Within EAM (force field), Pt3Ag2Cu2 [C2/m] is found to have a shear modulus (Hill average) of 55.49 GPa, a Young's modulus (Hill average) of 151.9 GPa, a Poisson's ratio (Hill average) of 0.368, a longitudinal speed of sound in a polycrystal of 4.133 km/s, a transverse speed of sound in a polycrystal of 1.887 km/s and an elastic Debye temperature of 261.9 K.

GaAsAl₄N₂P₄ [Cm, #8] was studied in PET-OMAD-S (machine-learned potential), where its shear modulus (Hill average) equals 46.37 GPa, its Young's modulus (Hill average) equals 118.3 GPa, its Poisson's ratio (Hill average) equals 0.276, its longitudinal speed of sound in a polycrystal equals 6.768 km/s, its transverse speed of sound in a polycrystal equals 3.764 km/s and its elastic Debye temperature equals 484.4 K.